Calculated properties

We ran PBEsol on A-type Y2O3 (No. 164) (biaxially strained by +1% in the (0001) plane) and found that its electron band mass is 0.80 m_e.
We ran r2SCAN+rVV10 on Bi2Pb2Se5 (No. 164) and found that its electron band mass is 0.17 m_e.
We ran LDA on gamma-Zn3P2O8 (No. 14) (uniaxial [010] strain of +1%) and found that its electron band mass is 0.42 m_e.
When Ge3Si13 (Cm) (+1% uniaxial strain along [100]) is calculated with AM05 (remark: doubtful), the electron band mass is 0.30 m_e.
We ran PBEsol on W2MoO9 (P-3m1) (-1.6% uniaxial strain along [0001]) (remark: doubtful: the gap is so narrow that the bands may be inverted) and found that its electron band mass is 0.22 m_e.
When PbGeBr4 (No. 12) (using the PbGeCl4 cell parameters) is calculated with PBE (remark: doubtful), the electron band mass is 0.37 m_e.
When NaBiS2 (R-3m) (+1.6% biaxial strain in the (0001) plane, other dimensions held) is calculated with r2SCAN+D3(BJ), the electron band mass is 0.27 m_e.
We ran r2SCAN+rVV10 on TaInS2Se2 (No. 6) (remark: doubtful: the gap is so narrow that the bands may be inverted) and found that its electron band mass is 0.68 m_e.
When Hf2PbBaO6 (No. 123) is calculated with PBEsol (remark: doubtful), the electron band mass is 0.81 m_e.
When Ag2SiTeO6 (No. 146) is calculated with LDA, the electron band mass is 0.28 m_e.
We ran PBE on Zn2CdMg3O6 (No. 156) (uniaxial [11-20] strain of +0.5%) and found that its electron band mass is 0.28 m_e.
When a 2D form of SnO (uniaxial ε = +2.4% along the shortest lattice translation) is calculated with r2SCAN, the electron band mass is 0.98 m_e.
We ran r2SCAN+rVV10 on beta-NbNO (biaxially strained by -1.5% in the (001) plane) and found that its electron band mass is 0.89 m_e.
When Al2PAs (No. 6) is calculated with revPBE, the electron band mass is 0.32 m_e.
We ran PBEsol on Y3Sn6N11 (P4bm) and found that its electron band mass is 0.19 m_e.
We ran optB88-vdW on AlLu4LiS8 (No. 216) and found that its electron band mass is 0.38 m_e.